Computed values

| crystal | symmetry | case | theory | remark | ¹⁷O principal hyperfine coupling constant (smallest in magnitude) [MHz] | ¹⁷O principal hyperfine coupling constant (middle by magnitude) [MHz] | principal component of A(¹⁷O) with the largest absolute value [MHz] | core contribution to the ¹⁷O Fermi contact term [MHz] |
|---|---|---|---|---|---|---|---|---|
| monoclinic ZrO2 | P21/c | C on O's site next to Ta on Zr's site, charge 0, spin 1/2, on the O site with 4 Zr at a mean 2.21 Å, about C1 symmetry, nucleus: O with 3 Zr at 2.15 to 2.30 Å and 1 Ta at 2.28 Å, 2.63 Å from the atom with the most spin | HSE06 hybrid DFT | this charge is never the stable one | -10.8 | -10.9 | -24.8 | 3.48 |
| theta-Al2O3 | C2/m | vacancy of O next to a vacancy of O, charge +1, spin 1/2, on the O site with 3 Al at a mean 1.83 Å and the O site with 3 Al at a mean 1.79 Å, about C1 symmetry, nucleus: O with 4 Al at 1.84 to 1.99 Å, 4.19 Å from the atom with the most spin | HSE06 hybrid DFT | this charge is never the stable one | -25.7 | -25.8 | -36.5 | 2.31 |
| monoclinic hafnium oxide | - | osmium dopant on a hafnium site (OsHf), charge -3, spin 1/2, about C1 symmetry, nucleus: O with 1 Os at 2.08 Å and 3 Hf at 2.10 to 2.22 Å, 2.08 Å from the atom with the most spin | HSE06 hybrid DFT | this charge is never the stable one | 2.40 | -4.27 | 5.50 | 0.45 |
| rock-salt magnesium oxide | - | vacancy-nitrogen pair (VO–NO), charge 0, spin 1/2, about C2v symmetry, nucleus: O with 6 Mg at 2.06 to 2.14 Å, 3.68 Å from the atom with the most spin, mean of 4 alike | HSE06 hybrid DFT | - | -6.01 | -6.02 | -12.0 | 1.37 |
| α-quartz SiO2 | P3221 | B on Si's site next to interstitial Li, charge -1, spin 1/2, about C1 symmetry, nucleus: O with 2 Si at 1.60 to 1.70 Å, 1.7 Å from the atom with the most spin | HSE06 hybrid DFT | this charge is never the stable one | -106 | -109 | -169 | 14.7 |